DFT results

compound	case	theory	remark	electron affinity (EA) based on the bulk conduction band edge, averaged over the top and bottom surfaces [eV]
freestanding (110)-oriented tetragonal HfO2 (P42/nmc) thin film with a thickness of 6 cation layers	ε∥ = -1.5% (biaxial), both faces clean, (hkl) in the 3.6 × 3.6 × 5.2 Å setting	HSE06 on r²SCAN+rVV10 geometries	not checked against measurements; it may have no barrier to the lower form; only metastable; the k-mesh can miss a band edge	2.98